{"formula": "BiGaNb6", "sg": "Pm-3", "xc": "HSE06", "cell volume per atom [Å^3/atom]": 18}
{"formula": "Ga2AuCu5", "sg": "I4/mmm", "xc": "PET-OMAD-S (machine-learned potential)", "cell volume per atom [Å^3/atom]": 13}
{"formula": "rocksalt magnesium selenide", "xc": "rVV10", "theoretical Eg [eV]": 1.7, "experimental value": "MgSe (zinc blende, F-43m): band gap = 4.05 eV (300 K)"}
{"formula": "Y2Co4SiGeAs2", "sg": "Amm2", "xc": "PET-OMat-S (machine-learned potential)", "shear sound speed (polycrystalline) [km/s]": 2.854, "elastic-constant Debye temperature TD [K]": 380.5}
{"formula": "Al2TeSBr2", "sg": "P-1", "xc": "rVV10", "theoretical Eg [eV]": 2.5}
{"formula": "Sc2InN3", "sg": "P-3m1", "case": "-0.5% uniaxial strain along [0001]", "xc": "HSE06", "theoretical Eg [eV]": 2.1}
{"formula": "Y6Zn2Al3In", "sg": "I4mm", "xc": "r²SCAN", "cell volume per atom [Å^3/atom]": 24}
{"formula": "α-bismuth ferrite", "case": "uniaxially strained by -0.5% along [0001]", "xc": "DD-PBE0", "theoretical minimum direct band gap [eV]": 2.051, "maximum local spin moment [Bohr magnetons]": 3.887, "experimental value": "unstrained BiFeO3 (perovskite, R3c): ordered moment = 3.7 μB (for Fe, neutron diffraction)"}
{"formula": "MgCd3SeTe3", "sg": "P3m1", "case": "+1.5% uniaxial strain along [11-20]", "xc": "HSEsol", "cell volume per atom [Å^3/atom]": 32}
{"formula": "Sc4Si3GeO14", "sg": "Pm", "xc": "MACE-MPA-0 (machine-learned potential)", "cell volume per atom [Å^3/atom]": 12}
{"formula": "In5YMg2O2", "sg": "I4/mmm", "xc": "r²SCAN", "formation energy from the elements [eV atom⁻¹]": -0.6}
{"formula": "Ti3S", "sg": "R-3c", "xc": "PET-OMat-S (machine-learned potential)", "lowest q = 0 optical phonon frequency ν_opt (minus sign if imaginary) [1/cm]": 44.22}
{"formula": "Rb3KCsF5", "sg": "Cm", "xc": "LDA", "remark": "doubtful: it includes the strain energy of another functional's geometry", "CsRb4F5–CsK4F5 mixing energy (C2/m endmembers as reference) [meV per atom]": 2.274}
{"formula": "WInO4", "sg": "Cmmm", "xc": "PBEsol", "bulk elastic modulus [GPa]": 200}
{"formula": "Na3K3O2S", "sg": "Cm", "xc": "r²SCAN", "cell volume per atom [Å^3/atom]": 24}
{"formula": "Hg4Zn2Se5Te", "sg": "P3m1", "case": "(10-10) in-plane biaxial strain of +1%", "xc": "HSE06", "theoretical Eg [eV]": 0.0}
{"formula": "ZnIn4Sb4S", "sg": "R3m", "xc": "PET-OMat-S (machine-learned potential)", "cell volume per atom [Å^3/atom]": 34}
{"formula": "Co4HfTaSi4", "sg": "Cmmm", "xc": "r²SCAN", "formation energy from the elements [eV atom⁻¹]": -0.6}
{"formula": "Rh2YCa", "sg": "Fm-3m", "xc": "PBEsol", "theoretical Eg [eV]": 0.0}
{"formula": "Mg2AsN3", "sg": "Cmc21", "xc": "PBEsol", "theoretical minimum direct band gap [eV]": 2.733}
{"formula": "B2NP", "sg": "R3m", "case": "(0001) in-plane biaxial strain of +0.75%", "xc": "r²SCAN", "lowest q = 0 optical phonon frequency ν_opt (minus sign if imaginary) [1/cm]": 201.2}
{"formula": "Bi2AsS2", "sg": "C2/m", "xc": "SevenNet-l3i5 (machine-learned potential)", "cell volume per atom [Å^3/atom]": 27}
{"formula": "AuBa2P", "sg": "Fm-3m", "xc": "WC", "average electron effective mass [m0]": 0.14}
{"formula": "PtBe5", "sg": "F-43m", "case": "(001) in-plane biaxial strain of -1.2%", "xc": "MS2", "strain energy per atom [meV per atom]": 3.933, "mean in-plane stress σ∥ (positive = tensile) [GPa]": -5.704}